Calculated properties

Ag2Bi2O2SSe [P4mm, tetragonal]
functional: SevenNet-l3i5+D3(BJ) (machine-learned potential)
bulk modulus: 91 GPa

calcium indium aluminum selenide (CaInAlSe4) [I-4, tetragonal], under biaxial strain of +1% in the (100) plane
functional: B3PW91
theoretical smallest direct gap: 3.650 eV

MgSnPSb [I2_12_12_1, orthorhombic], in the MgSnPAs lattice
functional: r2SCANh
theoretical band gap: 1.34 eV

In2Ga2SSe3 [Pm, monoclinic], under biaxial strain of -3.6% in the (001) plane, other dimensions fixed
functional: HSE06+D3
theoretical smallest direct gap: 2.130 eV
hole mass (harmonic mean over directions): 0.389 m_e

Ag2CdSiS2Se2 [C2], +1.6% biaxial strain in the (001) plane
functional: DFT-HSE06
onset of strong absorption (10 per μm): 3.393 eV
reflectance at 589 nm: 19.66 %
refractive index at 589 nm: 2.587
extinction coefficient at 589 nm: 0.114
refractive index at 193 nm: 2.110
extinction coefficient at 193 nm: 1.431

indium aluminum gallium selenide (In2AlGaSe6) [P1, triclinic], +1.5% [001] uniaxial strain
functional: DFT-HSE06
theoretical band gap: 2.00 eV

Pt-Ru-Al compound Pt2RuAl4 [R3m, rhombohedral]
functional: MACE-MPA-0 (machine-learned potential)
volume: 15.3 Å³ per atom

D024 ZrPd3 [P6_3/mmc, hexagonal]
functional: MACE-MPA-0 (machine-learned potential)
remark: without LO-TO splitting
top optical phonon: 206 cm⁻¹

ZnSc2GeO6 [P4/mmm]
functional: MACE-MPA-0 (machine-learned potential)
remark: without LO-TO splitting
top optical phonon: 808 cm⁻¹

Cu3PO4 [P-3m1, trigonal]
functional: r2SCAN+D3(BJ)
mean electron mass: 0.82 electron masses

La2TiZnAs2O2 [P-4m2, tetragonal]
functional: DFT-PBEsol
density of states within about 0.2 eV of the Fermi level: 0.531 states/eV per atom

LaNi2SiN [Cmcm, orthorhombic]
functional: DFT-PBEsol
density of states within about 0.2 eV of the Fermi level: 0.552 states/eV per atom

lead cadmium telluride (PbCdTe2) [C2/m, monoclinic], in the PbZnTe2 lattice
functional: DFT-PBEsol
density of states within about 0.4 eV of the Fermi level: 0.153 states/eV per atom

magnesium iron germanide (Mg2Fe3Ge) [R-3m, rhombohedral]
functional: PET-OMat-S (machine-learned potential)
volume: 14.5 Å³ per atom

vanadium titanium molybdenum sulfide (VTiMoS6) [P3m1, trigonal]
functional: r2SCAN+rVV10
volume: 18.3 Å³ per atom

vanadium ruthenium germanide (V5RuGe2) [P-4m2, tetragonal], -1.6% [100] uniaxial strain
functional: WC
density of states within about 0.2 eV of the Fermi level: 0.558 states/eV per atom

zirconium titanium vanadium sulfide (Zr2TiVS8) [P-3m1, trigonal], under an applied pressure of 2 GPa
functional: r2SCAN+D3(BJ)+SOC
largest spin moment on one atom: 1.303 μB
largest orbital moment on one atom, in size: 0.016 μB

AmOBr, sheet, +0.75% biaxial strain in its plane
functional: TM
remark: doubtful
density of states within about 0.2 eV of the Fermi level: 1.364 states/eV per atom
spin polarisation near the Fermi level: 100 %

ordered Ta0.5Nb0.5S2 [P-3m1, trigonal], under biaxial strain of -1% in the (0001) plane
functional: r2SCAN+D3(BJ)
strain normal to the (0001) plane: 0.257 %

Cd2GeTe4 [I-42m, tetragonal]
functional: DFT-HSE06
remark: doubtful
hole mass (harmonic mean over directions): 0.349 m_e

hafnium oxide (HfO2) [Pmn2_1, orthorhombic], sheared by +1.12% between the [100] and [010] axes
functional: MVS
remark: doubtful
mean electron mass: 1.11 electron masses

MgC2 [P42/mnm], +3% biaxial strain in the (100) plane, other dimensions held
functional: DFT-r2SCAN
energy relative to the unstrained cell: 10.88 meV/atom
mean in-plane stress, positive in tension: 4.408 GPa

zinc lead tin telluride (ZnPb2SnTe4) [P2/m, monoclinic]
functional: DFT-r2SCAN
volume: 31.2 Å³ per atom

vanadium germanide (VGe2) [Pnma, orthorhombic]
functional: HSE12
theoretical band gap: 0.00 eV